| compound | symmetry | method | Voigt–Reuss–Hill shear modulus [GPa] | polycrystalline Young's modulus (Hill) [GPa] | maximum zone-centre phonon frequency ω_max of the modelled cell [cm-1] | total energy with respect to the Fm-3m-ordered phase [meV per atom] | Poisson's ratio (Hill) | v_L (polycrystal) [km s⁻¹] |
|---|---|---|---|---|---|---|---|---|
| cubic Sc-Hf-Co compound ScHfCo2 | #221 | PET-OMat-S (machine-learned potential) | 60.02 | 155.2 | 267.7 | -7.675 | 0.293 | 4.747 |